Calculated properties

We ran r2SCAN+rVV10 on an O atom (in ClMoO2; bonded to Mo) of the adsorbed product of the step O-H* + MoO2Cl2 → O-MoO2Cl* + HCl on hydroxylated monoclinic ZrO2(001), with 7.5 bridging OH per nm² (coverage 0.93 per nm²) (remark: the product may have lower forms) and found that its bond distance R(O–Mo) is 1.69 Å and its vertical distance above the highest heavy atom of the adsorbate-free surface is 2.4 Å.

We ran rev-vdW-DF2 on TaCl₂ surface species on a TaSi₂(10-12) slab with silicon termination and found that its shortest Ta–Si bond length between adsorbate and surface is 2.56 Å, its shortest Ta(adsorbate)–Ta(surface) bond length is 3.03 Å, its shortest Cl–Ta bond length between adsorbate and surface is 2.63 Å and its longest Ta-Cl bond length in the adsorbate is 2.52 Å.

We ran B2GP-PLYP-D3(BJ)//ωB97X-D3(BJ) on the gas-phase dissociative ionization e⁻ + NSi2H6 → SiH3NSiH2 + H⁺ + 2 e⁻ (parent molecule: disilylaminyl radical) (remark: not checked against measurements) and found that its 0 K thermochemical threshold energy is 15.18 eV.

When SiClI₂* dissociation to SiI₂* + Cl* on the CoSi(100) surface exposing both Co and Si is calculated with harmonic transition-state theory on optB88-vdW//rev-vdW-DF2 (remark: the same calculation in rev-vdW-DF2 missed its lab check on barriers), the log10(k_f/s⁻¹) at 200 °C is 7.5, the log10(k_f/s⁻¹) at 300 °C is 8.4, the log10(k_f/s⁻¹) at 400 °C is 9.0 and the log10 of the reverse rate constant in s⁻¹ at 300 °C, per site at unit coverages is 7.7.

When the gas-phase dissociative electron attachment e⁻ + CF2ClBr → CF2Br⁻ + Cl is calculated with ωB97M-V//ωB97X-D3(BJ) (remark: not checked against measurements), the 0 K thermochemical threshold energy is 1.15 eV.

We ran PBEsol on r2SCAN geometries on the antiphase domain boundary on (110) in BAs in F-43m (laterally shifted from the ideal geometry, 3% out-of-plane tension, constant-stress work term included) (remark: not checked against measurements) and found that its planar fault energy is 275 mJ/m².

When the reaction Si-N + H2 → Si-H + H-N of one molecule with one Si-N bond in amorphous SiOCN with 11% H (modelled as Si40O40N18C10H14) (at one 1.74 Å bond picked for a low transition state, with the attacked Si bonded to 1 O, 1 N and 2 C, and the leaving N to 1 H and 2 Si at angles of 113° and 121° to the bond) is calculated with PBE0-D3(BJ) on r2SCAN+rVV10 geometries (remark: the same calculation in r2SCAN+rVV10 missed its lab check on reaction energies; the glass is a bond-switching model), the reaction energy relative to the gas-phase molecule and the pristine glass (negative = exothermic) is 0.65 eV.

When the Fᵢ defect in Ge is calculated with r2SCAN with HSE06 band edges (remark: a charge may not be stable; a lower state may be missing; a further charge may be stable; this method missed its lab check), the most positive stable charge state is 1 e and the minimum stable charge state is -1 e.

We ran HISS on interstitial O₂ in a-InGaZnO with In:Ga:Zn = 1:4:1 (void-adjacent site where it sits as triplet O₂ in charge state 0, neither O bonded to a metal) (remark: a learned potential made the glass; not checked against measurements, and a related check on crystals missed; one site in one model) and found that its effective U parameter (correlation energy) is -0.12 eV.

When the Bᵢ defect in 4H-SiC (total magnetic moment 0 μB for q = +3 and 1 μB for q = +2, metastable configuration at q = +2) is calculated with DD-r2SCAN (remark: one vibration describes it poorly; from an extrapolated curve; such values missed their lab check), the S_HR in charge state +2, from the geometry of charge state +3 is 28.

When the gas-phase ion-pair formation e⁻ + HfCl3I → HfCl2I⁺ + Cl⁻ + e⁻ is calculated with CCSD(T)//ωB97X-D3(BJ) (remark: not checked against measurements), the 0 K thermochemical threshold energy is 9.28 eV.

We ran DFT-PBEsol on the band of the symmetric C-H stretch of CH3 bonded to Si (3 modes per cell) at the reacting site after the step O-H* + SiMe3Cl → O-SiMe3* + HCl on OH-terminated α-Al₂O₃(0001) with 15.3 bridging OH nm⁻² (lateral cell size 1.4 nm²) (remark: the product may have lower forms) and found that its ⟨d⟩ of the stretching bonds is 1.105 Å.

When the reaction Ru(acac)2(CO)2* → Ru(CH3C(O)CHC(CH2)O)(acac)(CO)2* + H* on Ru(0001) precovered with 1.9 acac per nm² (1.59 nm² cell, acac: acetylacetonate) is calculated with harmonic transition-state theory on rev-vdW-DF2 (remark: this method missed its lab check on clean surfaces' barriers; any barrier to entering the layer is left out; may be too fast, as any rise to the separated fragments isn't counted), the log10(s_r) at 300 °C, with s_r the reactive sticking coefficient without blocking by the layer is 0.0.

When the reaction [C7H5O]* + MoCl5 → Cl* + [C7H5O]MoCl4* at a full inhibitor layer of benzaldehyde (bound by benzaldehyde → C7H5O* + ½ H2; 2.0 per nm²) on bare W(110) slab (lateral cell area: 1.48 nm²) is calculated with r2SCAN+rVV10, the QTAIM charge of the reacting W atom at the transition state is 0.27 e, the QTAIM charge of the reacting O atom at the transition state is -1.18 e, the QTAIM charge of the reacting Mo atom at the transition state is 2.07 e and the QTAIM charge of the reacting Cl atom at the transition state is -0.55 e.

When the reaction Al-O + H2O → Al-OH + H-O of one molecule with one Al-O bond in amorphous Zr2Al2O7 (at one 1.82 Å bond picked as typical, with the attacked Al bonded to 5 O, and the leaving O to 1 Al and 2 Zr at angles of 108° and 136° to the bond, with the molecule beside it, before it reacts) is calculated with r2SCAN+rVV10 (remark: a learned potential made the glass; other bonds change too), the Bader atomic charge Q of the attacked aluminum centre is 2.50 e, the net Bader charge on the departing O is -1.42 e, the Bader effective charge of the O atom originating from the molecule is -1.41 e and the AIM charge on the hydrogen atom being transferred is 0.65 e.

When interstitial Ga in amorphous Si₄O₅N₂ (defect charge +1, E_F at mid-gap, mean over cells (lowest-energy site in each)) is calculated with DD-PBE0 on r2SCAN geometries (remark: not checked against measurements; a learned potential made the glass), the dissolution energy with respect to a free Ga atom is -2.08 eV.